According to PBEsol, the $\mathrm{Li_{Mg}}$ defect in orthorhombic ZnPd$_8$Mg$_2$ in Cmmm (substituted fraction x = 1/6) has a substitutional energy of 1.0 eV.

At the HSE06 level, the $\mathrm{N_{C}}$ defect in hexagonal CuCo$_3$LaC in P6/mmm (substituted fraction x = 1/6) shows a substitutional energy of 0.1 eV.

At the r2SCAN level, the $\mathrm{Cu_{Ge}}$ defect in a sheet of Ge$_2$AlTaO$_6$ (substituted fraction x = 1/6) shows a substitutional energy of 2.3 eV.

According to r2SCAN, the $\mathrm{Ru_{Rh}}$ defect in trigonal Al$_3$Cu$_2$RhHf$_3$ in P31m (substituted fraction x = 1/6) has a substitutional energy of 1.0 eV.

At the PBEsol level, Pt substituting for Pd in ZrPdAl5 in P4/mmm (1 in 4) shows a substitutional energy of -0.6 eV.

At the r2SCAN level, Ge substituting for Ga in Ti10Ga6C in P-31m (1 in 18) shows a substitutional energy of -0.7 eV.

At the PET-OMat-S (machine-learned potential) level, Ti substituting for Sc (11-fold site) in Sc6RuP2 in P31m (1 in 18) shows a substitutional energy of 0.6 eV.

According to HSE06, the $\mathrm{Zn_{Al}}$ defect in Al$_2$MgO$_4$ spinel in Fd$\bar{3}$m (substituted fraction x = 1/16) (remark: doubtful: it includes the strain energy of another functional's geometry) has a substitutional energy of 7.0 eV.

At the r²SCAN+rVV10 level, the $\mathrm{In_{Si}}$ defect (4-fold site) in orthorhombic AlPt$_4$La$_2$Si$_3$ in C222 (substituted fraction x = 1/9) (remark: doubtful: it includes the strain energy of another functional's geometry) shows a substitutional energy of 0.7 eV.

At the HSE06 level, the $\mathrm{Si_{Bi}}$ defect in monoclinic Bi$_2$In$_2$Ba$_2$P in C2/m (substituted fraction x = 1/8) (remark: doubtful) shows a substitutional energy of 1.2 eV.

At the r²SCAN+D3(BJ) level, the $\mathrm{In_{Hg}}$ defect in orthorhombic Hg$_2$MgSSe$_2$ in Cmc2$_1$ (substituted fraction x = 1/12) shows a substitutional energy of -0.3 eV.

According to PBEsol, the $\mathrm{Sb_{S}}$ defect (site 3 of 3) in monoclinic Ca$_6$S$_5$ in C2/m (substituted fraction x = 1/15) has a substitutional energy of 2.9 eV.

At the PBEsol level, the $\mathrm{Sn_{Si}}$ defect in cubic SrSiO$_3$ in Pm$\bar{3}$m (substituted fraction x = 1/8) shows a substitutional energy of 3.5 eV.

At the r²SCAN+D3(BJ) level, the $\mathrm{I_{Te}}$ defect (site 2 of 2) in rhombohedral In$_4$Te$_2$SeS in R3m (substituted fraction x = 1/8) (remark: doubtful) shows a substitutional energy of 0.6 eV.

According to PET-MAD-S 1.6 (machine-learned potential), Au substituting for Pt (site 1 of 5) in NbPt12Zn3 in P4/mmm (1 in 24) has a substitutional energy of 1.2 eV.

According to HSE06, the $\mathrm{Se_{S}}$ defect (4-fold site) in rhombohedral Rh$_3$S$_8$ in R$\bar{3}$ (substituted fraction x = 1/24) (remark: doubtful: it includes the strain energy of another functional's geometry) has a substitutional energy of 0.1 eV.

At the PBEsol level, Re substituting for Mg in Mg2C3 in Pnnm (1 in 16) (remark: doubtful) shows a substitutional energy of 4.0 eV.

According to LDA, the $\mathrm{I_{Se}}$ defect (next to 1 Sb and 2 Y) in monoclinic YK$_2$SbSe$_4$ in P2/m (substituted fraction x = 1/16) (remark: doubtful: it includes the strain energy of another functional's geometry) has a substitutional energy of 0.7 eV.

According to revTPSS, I substituting for Se in 2H-NbSe2 in P63/mmc (1 in 16) (remark: doubtful: it includes the strain energy of another functional's geometry) has a substitutional energy of 0.1 eV.

According to r²SCAN+SOC, the $\mathrm{Zr_{Ti}}$ defect in tetragonal NbTiPb$_2$O$_6$ in P4/mmm (substituted fraction x = 1/4) (remark: doubtful: it includes the strain energy of another functional's geometry) has a substitutional energy of -0.4 eV.

At the PET-OMat-S (machine-learned potential) level, Ag substituting for Zn in Cu2ZnSnS4 in I-4 (1 in 4) shows a substitutional energy of 1.4 eV.

According to r²SCAN+rVV10, Pd substituting for Rh in NbRhPtCu in I-4m2 (1 in 8) has a substitutional energy of 0.2 eV.

According to r2SCAN, the $\mathrm{P_{As}}$ defect (next to 3 Hf and 3 Y) in rhombohedral Hf$_3$Y$_5$As$_8$ in R$\bar{3}$m (substituted fraction x = 1/16) has a substitutional energy of -0.2 eV.

At the r²SCAN+rVV10 level, the $\mathrm{Ni_{Pt}}$ defect (10-fold site) in hexagonal Ga$_6$Pt$_4$Ca in P$\bar{6}$m2 (substituted fraction x = 1/12) (remark: doubtful: it includes the strain energy of another functional's geometry) shows a substitutional energy of 1.1 eV.